Simulation summary

We ran HSE06 on BaSrTiRuO6 [F-43m] (remark: doubtful: the cell and its end members may not have kept one structure) and found that its ΔH_mix relative to Sr₂TiRuO₆ (Fm3̄m) and Ba₂TiRuO₆ (Fm3̄m) is 6.133 meV per atom.
When Vac(Ti)⁰ (site 1 of 3) in Ti₅MoCo₄ [P4/mmm] (periodic cell with 40 atoms) is calculated with r2SCAN+rVV10, the electronic density of states near the Fermi level (within about 0.4 eV) is 0.906 states/eV per atom.
When the (100) facet of ScRhAu₂ [I4/mmm] (slab thickness = 9.7 Å) is calculated with r²SCAN, the electronic density of states near the Fermi level (within about 0.2 eV) is 0.509 states/eV per atom.
We ran PBEsol on a neutral Y vacancy in Y2Zn4GaAl3 [P-4m2] (30-atom cell, from the pure elements) and found that its energy of formation is 3.90 eV.
When Sr(La) in ordered Cs₀.₅Rb₀.₅LaO₂ [P6̄m2] (site fraction 1/8) is calculated with SevenNet-0 (machine-learned potential), the substitution energy E_sub is 3.07 eV.
We ran SCAN+rVV10 on Mg₄La₂PtAg [Amm2] (remark: doubtful: it includes the strain energy of another functional's geometry) and found that its ΔH_f is -0.57 eV atom⁻¹.
We ran r2SCAN+D3(BJ) on Al(Sn) (site 4 of 7) in MgSn₇O₈ [I4mm] (site fraction 1/14) and found that its length of lattice vector a is 3.777 Å, its cell parameter along the c axis is 37.24 Å, its average distance from the dopant site to its 4 nearest neighbors is 1.839 Å and its relative change in volume per atom is -3.295 %.
When Ti(Nb) in ordered Ta₂.₅Nb₀.₅Rh [P4̄m2] (site fraction 1/4) is calculated with PET-OMat-S (machine-learned potential), the substitution energy E_sub is -0.22 eV.
When NbFeNiGa [I4̄m2] is calculated with r²SCAN, the electronic density of states near the Fermi level (within about 0.4 eV) is 0.589 states/eV per atom.
When LaIrZn [P6̄2m] is calculated with MS-B86bl, the calculated band-gap energy is 0.00 eV.
We ran vdW-DF-C09 on a neutral Pt-on-Hf antisite in Mg2HfPt3 [P-3m1] (36-atom cell) and found that its electronic density of states near the Fermi level (within about 0.4 eV) is 0.445 states/eV per atom.
When the (11-20) surface of PbSnTe2 [R-3m] (6.7 Å film) is calculated with PBEsol, the surface energy σ is 0.49 J m⁻².
When the (100) facet of VGa₃ [I4/mmm] (slab thickness = 3.7 Å) is calculated with LDA (remark: doubtful), the spin polarization near the Fermi level is 8.89 %.
We ran r²SCAN on Ga₃Al₂AsNP₃ [C222₁] (remark: doubtful) and found that its hole effective mass (harmonic mean over directions) is 0.879 m_e.
We ran MACE-MPA-0 (machine-learned potential) on Y₂Fe₃RuAs₂P₂ [C2] and found that its transverse sound velocity v_t of the polycrystalline aggregate is 3.112 km s⁻¹ and its θ_D from elastic constants is 416.9 K.
We ran HSE06 on Zn substituting for Cu in Pt2CuS4 [P2/m] (1 in 4) and found that its calculated width of the largest electronic gap close to E_F is 0.895 eV and its calculated HOMO-LUMO energy gap ΔE_HL is 0.000 eV.
We ran HSE06 on Y₂Rh₂In [Immm] and found that its electronic density of states near the Fermi level (within about 0.2 eV) is 0.498 states/eV per atom.
We ran r²SCAN on Al substituting for In (4-fold site) in Au2CuIn2Sn [P-4m2] (1 in 8) and found that its substitution energy E_sub is -0.28 eV.
We ran PBEsol on the (110) facet of Ti₈Ta [I4/mmm] (slab thickness = 12.2 Å) and found that its work function Φ is 4.26 eV.
We ran r2SCAN+D3(BJ) on Si(Sb) (site 2 of 3) in SbS [P3̄m1] (site fraction 1/24) and found that its total spin magnetic moment of the cell is 0.963 Bohr magnetons and its maximum local spin moment is 0.207 Bohr magnetons.
When Al₆N₂P₃As [Cm] is calculated with r²SCAN, the ΔH_f is -0.79 eV atom⁻¹.
We ran r²SCAN on LaRhP [P63/mmc] and found that its length of lattice vector a is 4.120 Å and its cell parameter along the c axis is 8.414 Å.
We ran LDA+U on FeGe11N12O6 [P1] and found that its maximum local spin moment is 3.621 Bohr magnetons.
When Vac(Y)⁰ in CaYAgAl [F4̄3m] (32-atom cell, chemical potentials of the pure elements) is calculated with PBEsol, the energy of formation is 2.57 eV.